First-principles data

melt-quenched amorphous La0.72Al0.28Ox | DFT-r2SCAN (remark: a learned potential made the glass) | static dielectric constant 21.228
amorphous ZrO2, Ir on Zr's site, mean over sites, Fermi level at the valence band's top, against fcc Ir and ω-Zr | DFT-r2SCAN (remark: the same calculation in HSE06 failed its lab check; a learned potential made the glass) | formation energy (charge +1) 8.73 eV | formation energy (charge 0) 9.98 eV | formation energy (charge -1) 11.77 eV | formation energy (charge -2) 14.51 eV | formation energy (charge -3) 17.19 eV
amorphous In19Te81 | r2SCAN+rVV10 (remark: a learned potential made the glass) | harmonic heat capacity (500 K) 0.198 J/(g K) | harmonic heat capacity (600 K) 0.198 J/(g K)
melt-quenched amorphous O-Na-Si (22.2 at.% Na and 22.2 at.% Si, balance O), antimony substitutional on silicon, averaged over sites | DFT-r2SCAN (remark: the same calculation in HSE06 failed its lab check; a learned potential made the glass) | transition level above valence band (+1/0) 1.57 eV | transition level above valence band (0/-1) 1.43 eV | transition level above valence band (+1/-1) 1.50 eV
melt-quenched amorphous aluminum silicon hafnium oxynitride (Si/(Al+Si+Hf) = 0.22, Hf/(Al+Si+Hf) = 0.07, N/(N+O) = 0.39) | DFT-r2SCAN (remark: a learned potential made the glass) | static dielectric constant 10.662
amorphous In52Si28W20 oxide | r2SCAN+rVV10 (remark: a learned potential made the glass) | electronic dielectric constant 3.53 | static dielectric constant 11.1
melt-quenched amorphous Mo-Si (40 at.% Si, balance Mo) | DFT-r2SCAN (remark: a learned potential made the glass) | harmonic heat capacity (500 K) 0.347 J/(g K) | harmonic heat capacity (600 K) 0.351 J/(g K)
melt-quenched amorphous O-Al-Hf (25 at.% Al and 12.5 at.% Hf, balance O), gallium substitutional on aluminum, averaged over sites | DFT-HSE06 (remark: this method failed its lab check; a learned potential made the glass; the carrier often lies away from the defect) | transition level above valence band (+1/0) 0.76 eV | transition level below conduction band (+1/0) 4.97 eV
a-Co0.49Ni0.27Hf0.16Ta0.08 | DFT-r2SCAN (remark: a learned potential made the glass) | density 11.3 g/cm³
melt-quenched amorphous Se0.47As0.23Ag0.21Ge0.09 | r2SCAN with HSE06's shift (remark: a learned potential made the glass; this method failed a lab check: Tauc gap, between like materials) | calculated Tauc gap 0.949 eV
melt-quenched amorphous silicon boron aluminum oxynitride (B/(Si+B+Al) = 0.06, Al/(Si+B+Al) = 0.05, N/(N+O) = 0.45) | r2SCAN+rVV10 (remark: a learned potential made the glass) | electronic dielectric constant 3.03 | static dielectric constant 6.02
melt-quenched amorphous Ta0.73Ti0.19Zr0.08O2.36 | r2SCAN+rVV10 (remark: a learned potential made the glass) | harmonic heat capacity (100 K) 0.138 J/(g K) | harmonic heat capacity (150 K) 0.206 J/(g K) | harmonic heat capacity (200 K) 0.259 J/(g K) | harmonic heat capacity (250 K) 0.300 J/(g K) | harmonic heat capacity (300 K) 0.331 J/(g K) | harmonic heat capacity (400 K) 0.371 J/(g K)
melt-quenched amorphous Zr0.5Al0.28Hf0.16Nb0.06O1.89 | r2SCAN+rVV10 (remark: a learned potential made the glass; this method failed its lab check; its conductivities tend to be low) | Allen-Feldman thermal conductivity (600 K) 1.23 W/(m K)
a-Fe0.62B0.26Ti0.12 | DFT-r2SCAN (remark: a learned potential made the glass) | density 6.76 g/cm³
melt-quenched amorphous hafnium zirconium oxynitride (Zr/(Hf+Zr) = 0.33, N/(N+O) = 0.14) | r2SCAN+rVV10 (remark: a learned potential made the glass) | Cahill-Pohl minimum thermal conductivity at 300 K 0.97 W/(m K) | Cahill-Pohl minimum thermal conductivity at high temperature 1.1 W/(m K) | longitudinal speed of sound 5.13 km/s | transverse speed of sound 2.69 km/s
melt-quenched amorphous Te0.68Ge0.32 | r2SCAN+rVV10 (remark: a learned potential made the glass; this method failed its lab check; its conductivities tend to be low) | Allen-Feldman thermal conductivity at 300 K 0.138 W/(m K) | thermal diffusivity at 300 K 0.115 mm²/s
a-Zr0.67W0.28Si0.05 | DFT-r2SCAN (remark: a learned potential made the glass; this method failed its lab check) | total thermal conductivity (600 K) 10.4 W/(m K)
amorphous Si95Al5 oxynitride with 44% N | r2SCAN+rVV10 (remark: a learned potential made the glass; this method failed its lab check; its conductivities tend to be low) | Allen-Feldman thermal conductivity (100 K) 0.438 W/(m K) | Allen-Feldman thermal conductivity (150 K) 0.672 W/(m K) | Allen-Feldman thermal conductivity (200 K) 0.847 W/(m K) | Allen-Feldman thermal conductivity (250 K) 0.978 W/(m K) | Allen-Feldman thermal conductivity (400 K) 1.22 W/(m K) | Allen-Feldman thermal conductivity (500 K) 1.30 W/(m K)
amorphous Fe54Co23P23 | DFT-r2SCAN (remark: a learned potential made the glass; this method failed its lab check) | vibrational thermal conductivity at 300 K 0.84 W/(m K)
melt-quenched amorphous Ge0.39Ba0.37Si0.24O1.63 | r2SCAN+rVV10 (remark: a learned potential made the glass; this method failed its lab check; its conductivities tend to be low) | Allen-Feldman thermal conductivity at 300 K 0.456 W/(m K) | thermal diffusivity at 300 K 0.244 mm²/s
amorphous Si57Ba18B15Al10 oxynitride with 10% N | r2SCAN with HSE06's shift (remark: a learned potential made the glass) | calculated Tauc gap 5.843 eV | refractive index at 633 nm 1.602
melt-quenched amorphous Hf0.86Ti0.14Ox | r2SCAN+rVV10 (remark: a learned potential made the glass) | Cahill-Pohl minimum thermal conductivity at 300 K 0.97 W/(m K) | Cahill-Pohl minimum thermal conductivity at high temperature 1.1 W/(m K) | longitudinal speed of sound 5.03 km/s | transverse speed of sound 2.61 km/s
melt-quenched amorphous Se0.61Ge0.39 | r2SCAN with HSE06's shift (remark: a learned potential made the glass; this method failed a lab check: Tauc gap, between like materials) | calculated Tauc gap 1.307 eV
melt-quenched amorphous Nb0.78La0.08Ta0.08Si0.06O2.39 | r2SCAN+rVV10 (remark: a learned potential made the glass; this method failed its lab check; its conductivities tend to be low) | Allen-Feldman thermal conductivity (600 K) 0.828 W/(m K)